formula & system & theory & remark & absolute ²H quadrupole coupling constant C_Q, averaged over 33 sites [MHz] & ²H quadrupole coupling e²qQ/h (C_Q), smallest magnitude among 33 sites [MHz] & unsigned quadrupolar coupling C_Q of the ²H nucleus, greatest value among 33 sites [MHz] & 1σ dispersion in the magnitude of C_Q (e²qQ/h) for ²H over 33 sites [MHz] & ⟨abs(C_Q)⟩ of ²H over 6 sites whose O is bonded to 2 In [MHz] & ²H C_Q magnitude (mean of the 7 sites on O bonded to 2 In and 1 Zn) [MHz] \\
\hline
amorphous In-Zn oxide (In:Zn = 2:1) & hydroxyl's H at interstitial H (charge -1; with two electrons trapped on metals) & LAK on r2SCAN geometries & such values missed their lab check, which had only other elements; a learned potential made the glass; most sites may ionize in a larger cell; some sites aren't minima in HSE06; most sites include a lasting rearrangement of the glass; most sites are probably less stable than at charge +1 & 0.247 & 0.194 & 0.307 & 0.028 & 0.249 & 0.246 \\